DFT results

cubic double perovskite Ba2ZnUO6 by r2SCAN+rVV10 -> net magnetization 0.00 Bohr magnetons per atom
TbNiZn (20-21) surface (P-62m, no. 189), nonmagnetic calculation by r²SCAN -> surface energy σ 1.33 J/m2
MgCu4Sn (F-43m, no. 216) by r²SCAN -> crystal density 7.74 g/cm3, decomposition energy (negative if stable) -24 meV/atom, cohesive energy of the solid 3.53 eV per atom, DOS(E_F) 0.13 per eV per atom
Ir2GeSi (P21/m) by r²SCAN -> crystal density 13.49 g/cm3, decomposition energy (negative if stable) 17 meV/atom, cohesive energy of the solid 6.22 eV per atom, DOS(E_F) 0.50 per eV per atom
BaSrPd2 (Fm-3m) by r²SCAN -> volume 27.3 Å³/atom
Y3S2F5 (R-3m) by a learned potential, on slabs that it relaxed and DFT didn't -> mean surface energy γ of the equilibrium morphology (slabs relaxed by ML force field, not by DFT) 0.73 J/m2, area fraction of the dominant facet family in the Wulff shape (MLIP-relaxed slabs, no DFT relaxation) 71 %, equilibrium morphology flatness from MLFF-optimised slabs without DFT re-optimisation 1, Wulff shape elongation (MLIP-relaxed slabs, no DFT relaxation) 1.57, Wulff particle sphericity Ψ (surface slabs relaxed by a machine-learning force field, not DFT) 0.86
La3Al (221) surface (Pm-3m, no. 221) by GGA-PBE -> E_vac − E_F 2.78 eV
Ru: the Ru(0001) surface with 1 C, 2 N and 2 H added, structure 117d50 by r²SCAN -> total energy change from the initial state -0.28 eV
Cu3Au-type Pt3Sn (111) surface by r2SCAN+rVV10 -> surface energy σ 1.72 J/m2
Lu2PtH2 (P-3m1, no. 164) by r²SCAN -> net magnetization 0.00 Bohr magnetons per atom
Si4BAsO12 (P1, no. 1) by r²SCAN -> net magnetization 0.00 Bohr magnetons per atom
BaLa2Cu6 (P6/mmm, no. 191) by r²SCAN -> volume 21.9 Å³/atom
GdI2 (P2/c) by r2SCAN+rVV10 -> formation enthalpy -1.44 eV per atom
Ir/Co3/Pt1/Cu2 at +0.4% strain by Quantum ESPRESSO (ultrasoft) -> work function (WF) 4.65 eV, W_sep of the cap 4.29 J/m2
SnS grown at 400 °C (anion share 0.5) with Li at a doping level of 10^18.7 cm⁻³ by our DFT code (r2SCAN) -> decimal logarithm of the hole number density per cubic centimetre 19.42, acceptor ionization energy 0.00141 eV, log10(compensating charge concentration [cm^-3]) 12.33, log₁₀ solid solubility (cm⁻³) 20.15, thermodynamic supersaturation -0.331 eV
TlBi2O2Cl5 (Cc, no. 9) by HSE06+D3 -> formation enthalpy -1.10 eV per atom